Relaxed structures from a DFT study of Co on Rh's site at the antiphase boundary on (110) in RhAl (Pm-3m)

They can include metastable forms and reference structures, such as a clean host or a free molecule. Learned potentials proposed many of the starting structures, and made any amorphous part.

A guest at one site (Al66CoRh65, net moment 1 μB), relaxed in r2SCAN:
132
Lattice="0 8.4251 0 -8.9361 0 0 -1.4894 0.828 23.3657" pbc="T T T"
Rh -8.93 1.666 0.908
Rh -5.955 1.666 0.911
Rh -2.98 1.666 0.908
Al -7.443 3.771 0.917
Al -4.466 3.771 0.917
Al -1.487 3.769 0.913
Rh -8.935 5.879 0.915
Rh -5.954 5.879 0.926
Rh -2.975 5.879 0.915
Al -7.443 7.985 0.917
Al -4.466 7.985 0.917
Al -1.487 7.987 0.913
Al -7.444 1.665 3.026
Al -4.466 1.665 3.026
Al -1.487 1.665 3.021
Rh -8.934 3.771 3.013
Rh -5.955 3.769 3.017
Rh -2.976 3.772 3.013
Al -7.444 5.877 3.03
Al -4.466 5.877 3.03
Al -1.487 5.877 3.028
Rh -8.934 7.985 3.013
Rh -5.955 7.987 3.017
Rh -2.976 7.985 3.012
Rh -8.935 1.663 5.11
Rh -5.956 1.663 5.112
Rh -2.977 1.662 5.11
Al -7.445 3.766 5.141
Al -4.466 3.766 5.14
Al -1.487 3.766 5.139
Rh -8.935 5.875 5.112
Rh -5.956 5.875 5.113
Rh -2.977 5.875 5.112
Al -7.445 7.98 5.14
Al -4.466 7.98 5.14
Al -1.487 7.98 5.139
Rh -8.935 3.756 7.198
Rh -5.956 3.756 7.198
Rh -2.977 3.756 7.198
Rh -8.935 7.969 7.198
Rh -5.955 7.969 7.198
Rh -2.977 7.969 7.198
Al -7.444 1.649 7.27
Al -4.465 1.649 7.27
Al -1.487 1.649 7.269
Al -7.444 5.862 7.27
Al -4.465 5.862 7.27
Al -1.487 5.862 7.27
Rh -8.933 1.575 9.303
Rh -5.953 1.575 9.303
Rh -2.975 1.575 9.304
Rh -8.933 5.788 9.303
Rh -5.953 5.788 9.303
Rh -2.975 5.788 9.303
Al -7.445 3.697 9.388
Al -4.466 3.697 9.389
Al -1.488 3.697 9.389
Al -7.445 7.911 9.388
Al -4.466 7.91 9.388
Al -1.488 7.91 9.388
Al -8.932 0.463 11.61
Al -5.953 0.463 11.611
Al -2.975 0.463 11.612
Al -8.932 4.674 11.611
Al -5.953 4.674 11.611
Al -2.975 4.675 11.611
Rh -7.445 2.584 11.693
Rh -4.465 2.584 11.696
Rh -1.488 2.584 11.696
Rh -7.445 6.797 11.692
Rh -4.466 6.797 11.693
Rh -1.487 6.797 11.694
Al -8.933 2.511 13.731
Al -5.954 2.511 13.73
Al -2.975 2.511 13.735
Al -8.932 6.723 13.727
Al -5.955 6.723 13.726
Al -2.975 6.723 13.728
Rh -7.443 4.614 13.795
Rh -4.463 4.616 13.8
Rh -1.486 4.616 13.8
Rh -7.443 8.831 13.795
Rh -4.463 8.829 13.799
Rh -1.486 8.829 13.8
Rh -7.442 2.497 15.887
Rh -4.468 2.497 15.891
Rh -1.481 2.497 15.891
Al -8.931 4.605 15.857
Al -5.955 4.605 15.856
Al -2.975 4.603 15.861
Rh -7.443 6.71 15.873
Rh -4.462 6.71 15.884
Rh -1.487 6.71 15.884
Al -8.931 8.819 15.857
Al -5.955 8.819 15.857
Al -2.975 8.821 15.86
Al -8.908 2.495 18
Al -5.979 2.495 18
Al -2.975 2.495 17.969
Rh -7.443 4.604 17.976
Rh -4.467 4.601 17.981
Rh -1.483 4.601 17.981
Al -8.93 6.708 17.964
Al -5.956 6.708 17.964
Al -2.975 6.708 17.97
Rh -7.443 8.81 17.977
Rh -4.467 8.813 17.982
Rh -1.483 8.813 17.981
Co -7.443 2.494 20.074
Rh -4.468 2.494 20.077
Rh -1.483 2.494 20.077
Al -8.908 4.568 20.072
Al -5.979 4.568 20.072
Al -2.975 4.604 20.072
Rh -7.443 6.706 20.076
Rh -4.473 6.706 20.077
Rh -1.478 6.706 20.077
Al -8.907 8.846 20.072
Al -5.98 8.846 20.073
Al -2.975 8.81 20.073
Al -8.908 2.494 22.141
Al -5.98 2.494 22.141
Al -2.976 2.494 22.173
Rh -7.444 4.603 22.181
Rh -4.467 4.6 22.177
Rh -1.484 4.6 22.177
Al -8.931 6.707 22.177
Al -5.957 6.707 22.177
Al -2.976 6.707 22.172
Rh -7.444 8.81 22.182
Rh -4.468 8.813 22.177
Rh -1.484 8.813 22.177

A guest at one site (Al66CoRh65, net moment 0.8 μB), relaxed in r2SCAN:
132
Lattice="0 8.4251 0 -8.9361 0 0 -1.4894 0.828 23.3657" pbc="T T T"
Rh -8.933 1.668 0.92
Rh -5.955 1.668 0.92
Rh -2.976 1.668 0.92
Al -7.444 3.774 0.923
Al -4.465 3.774 0.923
Al -1.487 3.774 0.924
Rh -8.934 5.881 0.92
Rh -5.955 5.881 0.92
Rh -2.976 5.881 0.92
Al -7.444 7.987 0.924
Al -4.465 7.987 0.924
Al -1.487 7.987 0.924
Al -7.445 1.667 3.037
Al -4.466 1.667 3.037
Al -1.487 1.667 3.037
Rh -8.934 3.775 3.022
Rh -5.955 3.775 3.022
Rh -2.976 3.775 3.021
Al -7.444 5.88 3.036
Al -4.466 5.88 3.036
Al -1.487 5.88 3.036
Rh -8.934 7.987 3.022
Rh -5.955 7.987 3.022
Rh -2.976 7.987 3.021
Rh -8.934 1.665 5.122
Rh -5.956 1.666 5.122
Rh -2.977 1.667 5.12
Al -7.445 3.77 5.149
Al -4.467 3.77 5.148
Al -1.487 3.771 5.148
Rh -8.934 5.88 5.122
Rh -5.957 5.88 5.122
Rh -2.977 5.878 5.12
Al -7.445 7.985 5.149
Al -4.466 7.984 5.149
Al -1.488 7.984 5.149
Rh -8.935 3.758 7.208
Rh -5.956 3.758 7.208
Rh -2.978 3.76 7.204
Rh -8.932 7.979 7.213
Rh -5.958 7.979 7.213
Rh -2.977 7.974 7.206
Al -7.444 1.657 7.29
Al -4.468 1.654 7.281
Al -1.485 1.654 7.28
Al -7.444 5.865 7.276
Al -4.466 5.866 7.277
Al -1.486 5.866 7.277
Rh -8.934 1.591 9.341
Rh -5.952 1.591 9.341
Rh -2.974 1.574 9.309
Rh -8.929 5.789 9.308
Rh -5.957 5.789 9.309
Rh -2.975 5.792 9.307
Al -7.445 3.695 9.403
Al -4.461 3.705 9.391
Al -1.493 3.705 9.391
Al -7.445 7.919 9.395
Al -4.47 7.913 9.393
Al -1.484 7.912 9.393
Al -8.93 0.462 11.618
Al -5.955 0.462 11.619
Al -2.974 0.453 11.609
Al -8.91 4.645 11.606
Al -5.974 4.645 11.606
Al -2.974 4.669 11.608
Co -7.445 2.561 11.664
Rh -4.483 2.58 11.684
Rh -1.47 2.58 11.686
Rh -7.444 6.792 11.689
Rh -4.471 6.788 11.689
Rh -1.481 6.788 11.689
Al -8.917 2.506 13.695
Al -5.969 2.506 13.694
Al -2.976 2.505 13.715
Al -8.932 6.717 13.719
Al -5.954 6.717 13.718
Al -2.975 6.717 13.717
Rh -7.442 4.592 13.771
Rh -4.466 4.606 13.787
Rh -1.482 4.606 13.787
Rh -7.442 8.841 13.771
Rh -4.464 8.826 13.791
Rh -1.484 8.826 13.791
Al -8.93 4.601 15.844
Al -5.955 4.601 15.844
Al -2.975 4.6 15.845
Al -8.932 8.817 15.845
Al -5.953 8.817 15.845
Al -2.975 8.816 15.848
Rh -7.442 2.494 15.869
Rh -4.465 2.494 15.873
Rh -1.483 2.494 15.873
Rh -7.442 6.712 15.866
Rh -4.464 6.706 15.872
Rh -1.484 6.705 15.872
Al -8.932 2.494 17.955
Al -5.954 2.494 17.955
Al -2.975 2.494 17.954
Rh -7.443 4.601 17.969
Rh -4.465 4.6 17.972
Rh -1.485 4.6 17.972
Al -8.932 6.707 17.956
Al -5.954 6.707 17.956
Al -2.975 6.706 17.957
Rh -7.443 8.813 17.972
Rh -4.464 8.811 17.972
Rh -1.485 8.811 17.972
Rh -7.443 2.495 20.073
Rh -4.465 2.493 20.073
Rh -1.486 2.493 20.073
Al -8.933 4.6 20.069
Al -5.954 4.6 20.069
Al -2.975 4.6 20.069
Rh -7.443 6.706 20.073
Rh -4.465 6.706 20.074
Rh -1.486 6.706 20.074
Al -8.933 8.813 20.07
Al -5.954 8.813 20.07
Al -2.975 8.813 20.07
Al -8.933 2.495 22.179
Al -5.954 2.495 22.179
Al -2.976 2.495 22.179
Rh -7.444 4.602 22.179
Rh -4.465 4.601 22.179
Rh -1.486 4.601 22.179
Al -8.933 6.707 22.179
Al -5.954 6.708 22.179
Al -2.976 6.707 22.179
Rh -7.444 8.814 22.179
Rh -4.465 8.814 22.18
Rh -1.486 8.814 22.18

A guest at one site (Al66CoRh65, net moment 0.4 μB), relaxed in r2SCAN:
132
Lattice="0 8.4251 0 -8.9361 0 0 -1.4894 0.828 23.3657" pbc="T T T"
Rh -8.933 1.666 0.917
Rh -5.955 1.667 0.917
Rh -2.976 1.666 0.917
Al -7.444 3.772 0.921
Al -4.465 3.772 0.921
Al -1.487 3.772 0.921
Rh -8.933 5.879 0.917
Rh -5.955 5.879 0.917
Rh -2.976 5.879 0.917
Al -7.444 7.985 0.921
Al -4.465 7.985 0.921
Al -1.487 7.985 0.921
Al -7.444 1.665 3.033
Al -4.466 1.665 3.033
Al -1.487 1.665 3.034
Rh -8.934 3.772 3.018
Rh -5.955 3.772 3.018
Rh -2.976 3.772 3.018
Al -7.444 5.878 3.033
Al -4.466 5.878 3.033
Al -1.487 5.878 3.033
Rh -8.934 7.985 3.018
Rh -5.955 7.985 3.018
Rh -2.976 7.985 3.018
Rh -8.934 1.664 5.117
Rh -5.956 1.663 5.117
Rh -2.977 1.664 5.117
Al -7.445 3.768 5.145
Al -4.466 3.768 5.145
Al -1.487 3.768 5.145
Rh -8.934 5.876 5.117
Rh -5.956 5.876 5.116
Rh -2.977 5.876 5.116
Al -7.445 7.981 5.146
Al -4.466 7.981 5.146
Al -1.487 7.981 5.146
Rh -8.934 3.757 7.203
Rh -5.955 3.758 7.203
Rh -2.977 3.757 7.204
Rh -8.934 7.97 7.204
Rh -5.955 7.97 7.204
Rh -2.977 7.97 7.204
Al -7.444 1.65 7.277
Al -4.466 1.65 7.277
Al -1.485 1.65 7.277
Al -7.444 5.864 7.276
Al -4.464 5.863 7.276
Al -1.487 5.863 7.276
Rh -8.93 1.576 9.312
Rh -5.955 1.576 9.312
Rh -2.974 1.576 9.309
Rh -8.934 5.79 9.31
Rh -5.951 5.789 9.31
Rh -2.974 5.79 9.31
Al -7.445 3.701 9.387
Al -4.466 3.698 9.393
Al -1.487 3.698 9.393
Al -7.445 7.912 9.394
Al -4.469 7.915 9.396
Al -1.484 7.915 9.396
Al -8.911 0.464 11.641
Al -5.975 0.464 11.641
Al -2.975 0.463 11.612
Al -8.935 4.674 11.614
Al -5.95 4.674 11.614
Al -2.975 4.674 11.614
Rh -7.445 2.578 11.696
Rh -4.47 2.58 11.697
Rh -1.484 2.581 11.697
Rh -7.445 6.802 11.704
Rh -4.473 6.801 11.696
Rh -1.481 6.801 11.697
Al -8.913 2.481 13.726
Al -5.975 2.481 13.726
Al -2.976 2.513 13.724
Al -8.915 6.748 13.728
Al -5.973 6.748 13.728
Al -2.976 6.717 13.724
Rh -7.443 4.614 13.792
Rh -4.47 4.614 13.794
Rh -1.479 4.614 13.794
Co -7.443 8.821 13.792
Rh -4.472 8.826 13.796
Rh -1.477 8.826 13.796
Al -8.932 4.604 15.846
Al -5.954 4.604 15.846
Al -2.975 4.604 15.845
Al -8.91 8.816 15.819
Al -5.976 8.816 15.819
Al -2.975 8.816 15.849
Rh -7.443 2.487 15.868
Rh -4.467 2.493 15.875
Rh -1.482 2.493 15.875
Rh -7.443 6.718 15.867
Rh -4.466 6.711 15.876
Rh -1.483 6.711 15.876
Al -8.932 2.493 17.956
Al -5.954 2.493 17.956
Al -2.975 2.493 17.956
Rh -7.443 4.601 17.97
Rh -4.464 4.599 17.971
Rh -1.486 4.599 17.971
Al -8.932 6.709 17.956
Al -5.954 6.709 17.956
Al -2.975 6.709 17.956
Rh -7.443 8.813 17.969
Rh -4.468 8.812 17.969
Rh -1.483 8.812 17.969
Rh -7.444 2.494 20.072
Rh -4.465 2.493 20.072
Rh -1.486 2.493 20.072
Al -8.933 4.6 20.068
Al -5.954 4.6 20.068
Al -2.976 4.6 20.068
Rh -7.444 6.707 20.073
Rh -4.465 6.706 20.072
Rh -1.486 6.706 20.072
Al -8.933 8.813 20.066
Al -5.954 8.813 20.066
Al -2.976 8.813 20.063
Al -8.933 2.494 22.177
Al -5.954 2.494 22.177
Al -2.976 2.494 22.177
Rh -7.444 4.6 22.177
Rh -4.465 4.6 22.178
Rh -1.486 4.6 22.178
Al -8.933 6.707 22.177
Al -5.954 6.707 22.177
Al -2.976 6.707 22.177
Rh -7.444 8.813 22.177
Rh -4.465 8.813 22.176
Rh -1.487 8.813 22.177

A guest at one site (Al66CoRh65, net moment 0.5 μB), relaxed in r2SCAN:
132
Lattice="0 8.4251 0 -8.9361 0 0 -1.4894 0.828 23.3657" pbc="T T T"
Rh -8.934 1.666 0.914
Rh -5.955 1.667 0.916
Rh -2.976 1.666 0.914
Al -7.444 3.772 0.919
Al -4.465 3.772 0.919
Al -1.487 3.772 0.919
Rh -8.933 5.879 0.916
Rh -5.955 5.879 0.916
Rh -2.976 5.879 0.916
Al -7.444 7.985 0.919
Al -4.465 7.985 0.919
Al -1.487 7.985 0.919
Al -7.445 1.665 3.031
Al -4.466 1.665 3.031
Al -1.487 1.665 3.031
Rh -8.934 3.772 3.016
Rh -5.955 3.772 3.016
Rh -2.976 3.772 3.016
Al -7.444 5.877 3.032
Al -4.466 5.877 3.031
Al -1.487 5.877 3.031
Rh -8.934 7.985 3.016
Rh -5.955 7.985 3.016
Rh -2.976 7.985 3.016
Rh -8.935 1.663 5.114
Rh -5.956 1.663 5.114
Rh -2.977 1.663 5.115
Al -7.445 3.767 5.144
Al -4.466 3.767 5.144
Al -1.487 3.767 5.144
Rh -8.934 5.875 5.114
Rh -5.956 5.875 5.114
Rh -2.977 5.875 5.115
Al -7.445 7.98 5.143
Al -4.466 7.98 5.143
Al -1.487 7.98 5.143
Rh -8.934 3.757 7.202
Rh -5.956 3.757 7.202
Rh -2.977 3.756 7.202
Rh -8.934 7.969 7.201
Rh -5.955 7.969 7.201
Rh -2.977 7.969 7.202
Al -7.444 1.65 7.273
Al -4.465 1.65 7.274
Al -1.487 1.65 7.274
Al -7.444 5.862 7.273
Al -4.465 5.862 7.273
Al -1.487 5.862 7.273
Rh -8.932 1.576 9.307
Rh -5.954 1.576 9.307
Rh -2.975 1.576 9.308
Rh -8.933 5.788 9.306
Rh -5.952 5.788 9.306
Rh -2.975 5.787 9.308
Al -7.445 3.698 9.393
Al -4.466 3.697 9.394
Al -1.487 3.697 9.394
Al -7.445 7.911 9.389
Al -4.466 7.911 9.392
Al -1.488 7.911 9.392
Al -8.932 0.463 11.613
Al -5.953 0.463 11.613
Al -2.975 0.465 11.616
Al -8.933 4.673 11.613
Al -5.953 4.673 11.613
Al -2.975 4.672 11.617
Rh -7.445 2.583 11.701
Rh -4.472 2.583 11.703
Rh -1.481 2.583 11.703
Rh -7.445 6.795 11.693
Rh -4.467 6.797 11.697
Rh -1.487 6.797 11.697
Al -2.975 2.511 13.729
Al -8.932 6.723 13.729
Al -5.954 6.723 13.729
Al -2.976 6.722 13.731
Al -8.914 2.51 13.757
Al -5.973 2.51 13.757
Rh -7.443 4.613 13.8
Rh -4.467 4.614 13.8
Rh -1.482 4.614 13.8
Rh -7.443 8.832 13.801
Rh -4.467 8.83 13.8
Rh -1.483 8.83 13.8
Co -7.443 2.495 15.876
Rh -4.47 2.497 15.88
Rh -1.479 2.497 15.88
Al -8.911 4.575 15.853
Al -5.975 4.575 15.853
Al -2.975 4.61 15.852
Rh -7.442 6.709 15.879
Rh -4.471 6.71 15.881
Rh -1.478 6.71 15.88
Al -8.911 8.847 15.853
Al -5.975 8.847 15.853
Al -2.975 8.813 15.853
Al -8.91 2.495 17.926
Al -5.976 2.495 17.927
Al -2.975 2.495 17.958
Rh -7.443 4.596 17.971
Rh -4.467 4.598 17.973
Rh -1.483 4.598 17.973
Al -8.932 6.708 17.957
Al -5.955 6.708 17.957
Al -2.975 6.708 17.954
Rh -7.443 8.818 17.97
Rh -4.467 8.815 17.974
Rh -1.483 8.815 17.974
Rh -7.444 2.494 20.07
Rh -4.468 2.494 20.068
Rh -1.483 2.494 20.068
Al -8.932 4.599 20.067
Al -5.955 4.599 20.067
Al -2.975 4.598 20.065
Rh -7.443 6.707 20.076
Rh -4.464 6.706 20.072
Rh -1.486 6.706 20.072
Al -8.933 8.814 20.067
Al -5.955 8.814 20.067
Al -2.975 8.815 20.065
Al -8.933 2.494 22.174
Al -5.955 2.494 22.174
Al -2.976 2.494 22.17
Rh -7.444 4.599 22.178
Rh -4.465 4.6 22.176
Rh -1.487 4.6 22.176
Al -8.933 6.707 22.176
Al -5.954 6.707 22.176
Al -2.976 6.707 22.176
Rh -7.444 8.814 22.178
Rh -4.465 8.813 22.176
Rh -1.487 8.813 22.176

A guest at one site (Al66CoRh65, net moment 1 μB), relaxed in r2SCAN:
132
Lattice="0 8.4251 0 -8.9361 0 0 -1.4894 0.828 23.3657" pbc="T T T"
Rh -8.931 1.666 0.914
Rh -5.955 1.67 0.92
Rh -2.978 1.666 0.914
Al -7.442 3.772 0.92
Al -4.468 3.772 0.92
Al -1.486 3.772 0.914
Rh -8.931 5.879 0.914
Rh -5.955 5.875 0.92
Rh -2.978 5.879 0.914
Al -7.418 7.984 0.883
Al -4.491 7.984 0.883
Al -1.487 7.984 0.915
Al -7.443 1.664 3.028
Al -4.467 1.664 3.028
Al -1.487 1.662 3.024
Rh -8.935 3.772 3.014
Rh -5.955 3.772 3.026
Rh -2.975 3.772 3.014
Al -7.443 5.878 3.028
Al -4.467 5.878 3.028
Al -1.487 5.88 3.023
Rh -8.93 7.984 3.007
Rh -5.955 7.984 3.011
Rh -2.98 7.984 3.007
Rh -8.935 1.662 5.11
Rh -5.956 1.66 5.114
Rh -2.977 1.662 5.11
Al -7.444 3.767 5.141
Al -4.466 3.767 5.141
Al -1.487 3.767 5.139
Rh -8.935 5.875 5.11
Rh -5.956 5.877 5.114
Rh -2.976 5.875 5.11
Al -7.445 7.98 5.137
Al -4.466 7.979 5.136
Al -1.487 7.979 5.132
Rh -8.934 3.756 7.197
Rh -5.956 3.756 7.198
Rh -2.976 3.756 7.197
Rh -8.935 7.969 7.195
Rh -5.955 7.969 7.198
Rh -2.976 7.969 7.195
Al -7.444 1.648 7.269
Al -4.465 1.648 7.269
Al -1.486 1.648 7.267
Al -7.444 5.862 7.269
Al -4.465 5.862 7.268
Al -1.487 5.862 7.267
Rh -8.932 1.575 9.302
Rh -5.953 1.575 9.303
Rh -2.974 1.575 9.302
Rh -8.932 5.788 9.302
Rh -5.953 5.788 9.302
Rh -2.974 5.788 9.302
Al -7.445 3.698 9.386
Al -4.466 3.697 9.386
Al -1.487 3.697 9.386
Al -7.445 7.91 9.385
Al -4.466 7.91 9.386
Al -1.488 7.91 9.385
Al -8.932 0.462 11.609
Al -5.953 0.462 11.609
Al -2.975 0.462 11.609
Al -8.932 4.675 11.608
Al -5.953 4.675 11.608
Al -2.975 4.675 11.608
Rh -7.445 2.584 11.692
Rh -4.466 2.584 11.693
Rh -1.488 2.584 11.693
Rh -7.445 6.797 11.692
Rh -4.466 6.797 11.693
Rh -1.488 6.797 11.693
Al -8.933 2.51 13.726
Al -5.954 2.51 13.726
Al -2.976 2.51 13.727
Al -8.933 6.724 13.726
Al -5.954 6.724 13.726
Al -2.976 6.724 13.727
Rh -7.443 4.616 13.796
Rh -4.464 4.616 13.797
Rh -1.486 4.616 13.797
Rh -7.443 8.829 13.797
Rh -4.463 8.829 13.799
Rh -1.486 8.829 13.8
Rh -7.443 2.495 15.88
Rh -4.463 2.497 15.885
Rh -1.486 2.497 15.885
Al -8.932 4.605 15.854
Al -5.954 4.606 15.854
Al -2.975 4.606 15.856
Rh -7.443 6.712 15.88
Rh -4.463 6.71 15.885
Rh -1.486 6.71 15.885
Al -8.932 8.818 15.858
Al -5.954 8.818 15.858
Al -2.975 8.818 15.863
Al -8.931 2.495 17.967
Al -5.955 2.495 17.967
Al -2.975 2.493 17.971
Rh -7.443 4.601 17.969
Rh -4.463 4.601 17.98
Rh -1.488 4.601 17.98
Al -8.931 6.709 17.967
Al -5.955 6.709 17.967
Al -2.975 6.711 17.971
Rh -7.443 8.813 17.984
Rh -4.469 8.813 17.987
Rh -1.482 8.813 17.987
Rh -7.444 2.497 20.074
Rh -4.467 2.494 20.08
Rh -1.484 2.494 20.08
Al -8.931 4.6 20.075
Al -5.956 4.6 20.075
Al -2.976 4.6 20.08
Rh -7.443 6.703 20.075
Rh -4.467 6.706 20.08
Rh -1.484 6.706 20.08
Al -8.907 8.813 20.111
Al -5.98 8.813 20.111
Al -2.975 8.813 20.079
Al -8.907 2.461 22.18
Al -5.981 2.461 22.18
Al -2.976 2.497 22.18
Rh -7.444 4.6 22.18
Rh -4.473 4.6 22.18
Rh -1.478 4.6 22.18
Al -8.907 6.74 22.18
Al -5.981 6.74 22.18
Al -2.976 6.703 22.18
Co -7.444 8.813 22.18
Rh -4.468 8.813 22.18
Rh -1.484 8.813 22.18
